formula, symmetry, system, functional, result, measured
Al3FeHf2, P4332, -, r2SCAN, net magnetic moment μ 0.00 μ_B/atom, -
Cr3Ti2ZrGe3, Amm2, (1 0 0)-oriented surface, r2SCAN, surface energy σ 1.98 J m-2, -
Ga4Pd7Co, Pm, -, r2SCAN, theoretical density 10.45 g/cm^3; energy above the convex hull of competing phases 46 meV/atom; atomisation energy per atom 4.28 eV/atom; N(E_F) 0.33 per eV per atom, -
Sn2Ni2Co, Pnma, "double counting: fixed, bands: pbesol, kelvin: 600", PBEsol+DMFT at 600 K with a fixed double counting, magnetic-ion contribution to the states at the poorer edge of the DMFT gap (0 if there is no gap or a wide band sets it) 0.00 %, -
PtW, Pmma, -, r2SCAN, cell volume per atom 15.2 Å³ per atom, -
ordered Cs0.9375Na0.0625Au, Fm-3m, -, HSE06, calculated energy band gap 0.64 eV, -
La2ZnNiS5, Pnma, -, r2SCAN+rVV10, calculated energy band gap 0.38 eV, -
W3O3I5, P21/c, no spin, r2SCAN+rVV10, theoretical density 6.66 g/cm^3; atomisation energy per atom 4.65 eV/atom, -
RuAuF7, P21/m, -, HSE06+D3, net magnetic moment μ 0.00 μ_B/atom, -
Be2Cd3O5, I4/mmm, -, r2SCAN, enthalpy of formation -1.68 eV/atom, -
WNi2O6, P-1, -, r2SCAN+U, cell volume per atom 12.0 Å³ per atom, -
Al2MgSb2Se4, P-3m1, -, G0W0@r2SCAN (with r2SCAN's spin-orbit coupling added), calculated smallest direct gap from G0W0 with spin-orbit coupling 1.02 eV; calculated offset of the smallest direct gap above the band gap in G0W0 with SOC 0.04 eV, -
aluminum phosphate, P-43m, (2 1 0)-oriented surface, r2SCAN, E_vac − E_VBM 7.66 eV, -
Al8Cr4Nb, I4/mmm, "double counting: fixed, bands: pbesol, kelvin: 600", "PBEsol+DMFT at 600 K with a fixed double counting, paramagnetic", DMFT-calculated electronic gap of the paramagnet 0.0 eV; DMFT quasiparticle mass enhancement m*/m_b 1.73; DMFT Sommerfeld coefficient per mole of formula units 45.1 mJ/(mol K²); maximum persistent local magnetic moment along one axis in the paramagnetic state (DMFT) 0.82 μB; maximum DMFT instantaneous local moment √⟨m_z²⟩ 2.19 μB, -
Mg8NiIn2, Immm, -, r2SCAN, enthalpy of formation -0.09 eV/atom, -
calcium zirconate, R3c, -, r2SCAN, theoretical density 4.50 g/cm^3; atomisation energy per atom 6.84 eV/atom, "CaZrO3 (perovskite type, Pnma): density = 4.621 g/cm³ (X-ray cell volume)"